DFT results

Formula  Space group  Case  Method  Remark  Result
cubic perovskite ZrPbO3  -  starting symmetry: Pmmm  revTPSS  -  energy of formation -2.46 eV per atom
WNb3O8  Cmmm, orthorhombic  +1.5% isotropic strain within the (100) plane  CHGNet 0.3.0 (machine-learned potential)  doubtful: it relaxed to a cell whose proportions differ from the given one's by over 8%  energy relative to the unstrained cell 5.212 meV/atom; mean in-plane stress, positive in tension 4.405 GPa